DFT results

| Compound | Symmetry | Theory | E_form [eV/atom] |
|---|---|---|---|
| Rb2NiPd2S4 | Fmmm, #69 | r²SCAN | -0.87 |